Calculated properties

reaction Ru(acac)3* + O* → Ru(acac)2* + CH3C(O)2CHC(CH3)O* on Ru(10-11), acac: acetylacetonate
functional: harmonic transition-state theory on r2SCAN+rVV10//rev-vdW-DF2
remark: the same calculation in rev-vdW-DF2 missed its lab check on barriers; close to its periodic image, so may depend on the cell's size; the barrier may be far too high, as the path may not begin at the reactant's lowest pose; only an estimate, as no saddle converged
log10 of the forward rate coefficient in s⁻¹ per surface site at 200 °C, for unit coverages of the reactants: -13.5
log10 of the forward rate coefficient in s⁻¹ per surface site at 300 °C, for unit coverages of the reactants: -8.6
log10 of the forward rate coefficient in s⁻¹ per surface site at 400 °C, for unit coverages of the reactants: -5.1
log10(k_rev/s⁻¹) at 300 °C, per site at unit coverages: -5.7

epsilon-H2Ti (space group I4/mmm, #139), crystal structure from r2SCAN
functional: DFT (r2SCAN)
areal ballistic conductance for transport normal to the (001) plane: 0.506 ×10¹⁵ S/m²
areal ballistic conductance for transport normal to the (100) plane: 0.483 ×10¹⁵ S/m²
areal ballistic conductance for transport normal to the (110) plane: 0.461 ×10¹⁵ S/m²
areal ballistic conductance for transport normal to the (101) plane: 0.491 ×10¹⁵ S/m²
areal ballistic conductance for transport normal to the (111) plane: 0.482 ×10¹⁵ S/m²

Ti_5/ML-MoS2 (ML = monolayer), unreacted with the surface
functional: rev-vdW-DF2
remark: the same calculation in r2SCAN+rVV10 missed its lab check; rests on an intact structure that is metastable against reacting with the surface
energy of the heaped or upright form less the flat-lying form: 0.50 eV

polar Pca2₁ phase of ZrO2 with 6.25 cat.% Ce, zero external stress, random alloy modelled by one Zr30Ce2O64 SQS
functional: DFT (LDA)
remark: not checked against measurements
bulk modulus (Voigt–Reuss–Hill average): 223 GPa
Hill average of the shear modulus, μ_H: 105 GPa

aqueous Si(OH)2F-OSi(OH)3 + OH⁻ reaction (Si–O cleavage, SiO2 cluster model), 1 further explicit water, etchant at 1 mol/L, associative path
functional: PBE0-D3(BJ)/SMD//B3LYP-D4
remark: this method missed its lab check; the change with temperature is unreliable; with so few waters the separated reactants lie too high, so the etchant seems too reactive
log₁₀(k_TST/s⁻¹) per bond (80 °C, [etchant] = 1 M): 6.1

InGaZnO4 in a low-density amorphous state at 5.53 g/cm³, O atom (bonded to 1 Ga and 2 Zn; 3.65 Å from the defect) at interstitial H (charge +1; as a hydroxyl; nearest metals In at 2.6 Å, Zn at 2.7 Å, In at 2.8 Å, Ga at 3.0 Å and In at 3.1 Å)
functional: HSE06 on r2SCAN geometries
remark: such values missed their lab check; a learned potential made the glass
¹⁷O quadrupole coupling constant (C_Q): 5.14 MHz

OH-terminated amorphous SiO2 (4.1 OH nm⁻²), phenol adsorbed, A = 1.45 nm², P = 10 Pa
functional: transition-state theory on ωB97M-V//r2SCAN+rVV10
remark: not checked against measurements; one patch of a glass that a learned potential made; the reference surface relaxed to a lower form; the slab has a lower form
log10 of the equilibrium fractional coverage of the molecular (non-dissociated) precursor state at 250 °C, ignoring its reactions: -3.6

fluorine interstitial defect in a-In-Zn-O, In/Zn = 5/1, charge -1, as a fluoride ion, with F bonded to In at 2.29 Å, Zn at 2.30 Å, In at 2.35 Å, In at 2.65 Å
functional: DFT (r2SCAN)
remark: a learned potential made the glass
highest harmonic frequency from a partial Hessian of the defect atoms only: 310 cm-1
Bader charge of that F: -0.82 e

thermal ALD of Rh on Rh(111) using Rh(C2H4)2(acac) and O3, doses: 10 Pa for 2 s then 100 Pa for 10 s, with 5 s purges, acac: acetylacetonate
functional: a mean-field microkinetic model on optB88-vdW//rev-vdW-DF2 (worse than guessing on published processes)
remark: this model missed its lab check; depends on steps whose barriers are unknown; the model has no sink for the precursor's carbon, so any that stays limits growth; no growth of Rh, with solid RhO2 favoured; that may be false, as this functional puts deposition too far uphill
net Rh atom uptake per ALD cycle at 100 °C: 0.14 atoms/nm²

the reaction MoOI2* → MoOI* + I* on Si-terminated Mo3Si(110)
functional: optB88-vdW//rev-vdW-DF2
remark: this method puts whole depositions too far uphill
reaction energy at infinite separation of the adsorbed species: 0.26 eV

wurtzite GaN with B on 4.17% of the cation sites, (0001) film at +1% biaxial strain, one quasi-random Ga46B2N48 cell, uniform polarization reversal through the layered hexagonal structure
functional: DFT (r2SCAN)
P_sp (half the switching charge along c): 132.2 μC cm⁻²

the reaction Ir(EtCp)(cod)(g) + 39/2 H2(g) → Ir(s) + 15 CH4(g), cod: 1,5-cyclooctadiene
functional: RPBE//rev-vdW-DF2
remark: this method missed its lab check, putting depositions too far uphill
electronic energy of reaction: -17.68 eV
free energy change of the reaction at 200 °C, 1 bar of each gas: -12.97 eV
free energy change of the reaction at 300 °C, 1 bar of each gas: -12.56 eV
free energy change of the reaction at 400 °C, 1 bar of each gas: -12.08 eV

free-standing HfO2 slab (parent phase: antipolar orthorhombic Pbca, orientation: (001), cation layers: 6), indexed with a = 10.0 Å, b = 5.2 Å, c = 5.0 Å, no adsorbates
functional: r2SCAN+rVV10
remark: not checked against measurements
layer-averaged cation Bader charge (cation layer 1 from the surface, mean of top and bottom): 2.59 e
layer-averaged cation Bader charge (cation layer 2 from the surface, mean of top and bottom): 2.64 e
layer-averaged cation Bader charge (cation layer 3 from the surface, mean of top and bottom): 2.66 e

Cu(hfac)(vtms) adsorbed on Al-terminated θ-CuAl2(001) precovered with 5.5 CH3 per nm², 1.83 nm² cell, hfac: hexafluoroacetylacetonate, vtms: vinyltrimethylsilane, SiC5H12
functional: rev-vdW-DF2
remark: the surface itself rearranges; the layer rearranges into a higher form than its reference, and a lower one may exist; it may split as it lands
net atoms-in-molecules (AIM) charge of the adsorbate: -2.23 e
change in surface work function after adsorption: -0.05 eV
highest harmonic vibrational frequency of the adsorbate: 3113 cm-1

bare α-Al2O3 (0001) substrate, surface O atom (bonded to 3 Al, and to Mo of the adsorbate; 0.2 Å below the adsorbate-free surface's top heavy atom) beside the adsorbed product of the step MoF6 → MoF5* + F*, surface coverage 0.73 nm⁻²
functional: r2SCAN ΔSCF on r2SCAN+rVV10 geometries
remark: its lab check passed, but had no case like this; the product may have lower forms; less sure, as electrons probably drifted into a level that the hole pulls down
O 1s core ionization energy (relative to the vacuum level of the surface with no adsorbate, calibrated using one experimental peak): 536.76 eV
O 1s relative binding energy (substrate line set to zero): 1.42 eV
O 1s XPS shift due to final-state effects, measured from the substrate's own peak: -0.37 eV

HCO* dissociation to CO* + H* on the NiAl(110) surface exposing both Al and Ni
functional: RPBE//rev-vdW-DF2
activation energy (E_a) relative to the adsorbed reactant state: 0.73 eV

H_i in a-In-Ga-Zn-O (In:Ga:Zn = 1:1:4), structure 4, 156 atoms per cell
functional: HISS
remark: a learned potential made the glass; the activation energy is too high, to judge by measurements
long-range migration barrier from the lowest-energy site, charge state +1: 1.41 eV

orthorhombic Sb2Se3, point defect P_Sb, 4c Wyckoff site, 6 Se neighbors, mean distance 2.95 Å
functional: hybrid DFT (HSE06)
ε(2+/0) − E_v: 0.30 eV
E_c − ε(2+/0): 1.16 eV

clean Cu(111) surface, tetrakis(dimethylamido)hafnium adsorbed on a full inhibitor layer of butanethiol (bound by BuSH → C4H9S* + ½ H2; 6.1 per nm²), less one molecule per cell,, A = 1.48 nm², P = 10 Pa
functional: transition-state theory on rev-vdW-DF2//r2SCAN+rVV10
remark: not checked against measurements; with estimated vibrations
log10 of the equilibrium fractional coverage of the molecular (non-dissociated) precursor state at 250 °C, ignoring its reactions: -10.4

β-N4Si3 (space group P63/m, #176), point defect C_Si, direction-averaged value for charge-neutral defects
functional: PBEsol (partly with r2SCAN force constants) + T-matrix and Boltzmann transport
remark: the same calculation in r2SCAN missed its lab check; this method makes the pure crystal's conductivity far too high
phononic thermal conductivity at room temperature with 1 × 10¹⁷ defects per cubic centimeter: 163 W/m-K
k_L (300 K, defect conc. 1e18 cm⁻³): 162 W/m-K
k_L (300 K, defect conc. 1e19 cm⁻³): 157 W/m-K
κ_latt(300 K) at a defect concentration of 1×10²⁰ cm⁻³: 127 W/m-K
κ_lat(300 K) at a defect concentration of 1×10²¹ cm⁻³: 65.1 W/m-K

SiH4 adsorbed at the Ru/Si-terminated (110) face of CsCl-type RuSi
functional: detailed balance with unit sticking on r2SCAN+rVV10//rev-vdW-DF2
remark: the same calculation in rev-vdW-DF2 missed its lab check on binding energies; some starts fell apart, so it may be short-lived
log₁₀ of the desorption rate coefficient in s⁻¹ at 200 °C: -2.7
log₁₀ of the desorption rate coefficient in s⁻¹ at 300 °C: 0.5
log₁₀ of the desorption rate coefficient in s⁻¹ at 400 °C: 2.8

cubic BN (space group F-43m, #216), point defect Mg_B, defect charge +1, spin magnetic moment 2 μ_B
functional: DFT (PBEsol)
remark: rough, as its spin state depends on the k-points
smallest eigenvalue of the on-site force-constant matrix of Mg: 24.3 eV/Å²
middle eigenvalue of the on-site force-constant matrix of Mg: 24.3 eV/Å²
Mg self-force constant along the stiffest principal axis: 28.3 eV/Å²

single Ar atom interacting with a perfect free-standing monolayer of 1H-MoSe2
functional: transition-state theory on r2SCAN+rVV10
remark: not checked against measurements; rough, by a factor of ten or more; no tunnelling
log10 of the permeation rate per pore in s⁻¹ from the gas at 1 bar and 25 °C: -182.3
log10 of the pre-exponential factor in s⁻¹ for permeation per pore from the gas at 1 bar and 25 °C: 5.0
log10 of the permeation rate per pore in s⁻¹ from the gas at 1 bar and 400 °C: -77.6
log10 of the pre-exponential factor in s⁻¹ for permeation per pore from the gas at 1 bar and 400 °C: 5.3

rhombohedral KS2Zr (space group R-3m, #166), crystal structure from r2SCAN
functional: r2SCAN + Boltzmann transport with a constant relaxation time
remark: this method missed its lab check on Hall coefficients for a constant mean free path; the lattice has imaginary phonons at 295 K in one or more functionals; so anisotropic that a polycrystal's value can lie far from the mean
low-field ordinary Hall constant at 295 K for a field applied along the a direction (positive if hole-like): -4.21 ×10⁻¹⁰ m³/C
low-field ordinary R_H (295 K, H ∥ c): -2.94 ×10⁻¹⁰ m³/C
direction-averaged ordinary low-field Hall coefficient R_H at 295 K (negative for electrons): -3.79 ×10⁻¹⁰ m³/C

amorphous mixed oxide of indium, gallium and zinc in the atomic proportions 2:2:1, Zn atom (bonded to 5 O at 1.97 to 2.18 Å), sample 8, generated by quenching, no defect introduced
functional: HSE06 on r2SCAN geometries
remark: such values missed their lab check; a learned potential made the glass
C_Q(⁶⁷Zn): 20.4 MHz

clean Mo(110) surface, reaction Ru(EtCp)2 → C14H17Ru* + H* (by C-H scission; Ru(EtCp)2 = bis(ethylcyclopentadienyl)ruthenium) at a full inhibitor layer of butanal (bound by butanal → C4H7O* + ½ H2; 5.9 per nm²), less one molecule per cell,, A = 1.54 nm², P = 10 Pa
functional: transition-state theory on optB88-vdW//r2SCAN+rVV10
remark: not checked against measurements; with estimated vibrations
Arrhenius activation energy for reaction from the adsorbed state (250 °C): 1.73 eV
log10 of the rate constant from the adsorbed state in s⁻¹ at 250 °C: -3.8
log10(k_rev/s⁻¹) at 250 °C: 6.2
log10 of the reaction probability per surface collision at 250 °C: -14.4

an isolated pair of neutral Br and Ta atoms, lowest electronic state found, relative to the separate atoms
functional: scalar-relativistic LDA
remark: not checked against measurements
pair interaction energy at an interatomic distance of 0.8 Å: 514.9 eV
pair interaction energy at an interatomic distance of 0.9 Å: 316.8 eV
pair interaction energy at an interatomic distance of 1 Å: 198.9 eV

cubic CoSi2 (space group Fm-3m, #225), point defect Li_i
functional: PBEsol on r2SCAN geometries
remark: not checked against measurements
impurity formation energy of Li with μ_Li = E_bulk(Li): -0.24 eV

parallel-plate capacitor of wurtzite-type AlN(0001) with both Ag(110) plates grounded, 8 cation layers, fcc silver pseudomorphic to the film, single ferroelectric domain, abrupt junctions
functional: TASK on r2SCAN+rVV10 geometries
remark: the same calculation in HSE06 missed its lab check; the electrode is strained by up to 7.0%; an electrode reconstructed
electron barrier Φ_e at the interface with negative bound polarization charge: 4.91 eV
φ_Bn at the interface where P points from the film into the electrode: 3.31 eV
hole Schottky barrier height with polarization pointing away from the interface: 1.06 eV
depth of the valence-band maximum below the electrode Fermi level (P toward the interface): 2.66 eV

an isolated pair of neutral Mg and Tl atoms, lowest electronic state found, classical scattering by the repulsive part of the potential, by centre-of-mass energy
functional: scalar-relativistic ωB97M-V
remark: not checked against measurements
transport cross section at 100 eV: 4.08 Å²
transport cross section at 300 eV: 2.48 Å²
transport cross section at 1000 eV: 1.26 Å²
transport cross section at 3000 eV: 0.630 Å²

bare Co(0001) surface, ordered monolayer of the thiol C8H18S (R-SH → RS* + ½ H2, R = octyl), molecular coverage 5.44 nm⁻², 2 per periodic cell
functional: rev-vdW-DF2
remark: not checked against measurements; uncertain by about 0.2 μB
coating-induced spin moment change of the ferromagnetic slab: -0.5 μB per molecule

β-ZrF4(-111), reaction Zr* + 4 F* + CH3OH(g) → Zr vacancy + ZrF3(OCH3)(g) + HF(g) at a top Zr atom (originally bonded to 6 F), 1.80 nm² cell
functional: rev-vdW-DF2//r2SCAN+rVV10
remark: r2SCAN+rVV10 missed its lab check on which materials etch
overall reaction energy per atom removed: 2.37 eV